amorphous InGaZnO₄ with a low mass density of 4.75 g cm⁻³, Ga atom (bonded to 4 O; 2.46 Å from the defect) at interstitial H (charge +1; as a hydroxyl; nearest metals Ga at 2.5 Å, Ga at 2.5 Å, Zn at 2.6 Å, In at 2.9 Å and In at 3.2 Å) | LAK on r2SCAN geometries (remark: such values missed their lab check; a learned potential made the glass; the structure isn't a minimum in HSE06) | quadrupole interaction constant C_Q of the ⁷¹Ga nucleus -13.9 MHz